With HSE06 on r2SCAN geometries, we obtain for an O atom (bonded to 1 In and 2 Ga; 3.82 Å from the defect) at an O vacancy holding two H (charge +2; as one H on metal and a hydroxyl; the missing O was bonded to 2 In and 1 Zn; nearest metals In at 2.1 Å, Zn at 2.1 Å, In at 2.2 Å, Ga at 2.9 Å and Zn at 3.4 Å) in amorphous InGaZnO4 (cooled at 3 K/ps) (remark: such values missed their lab check; a learned potential made the glass) a ¹⁷O quadrupole coupling constant (C_Q) of 5.12 MHz.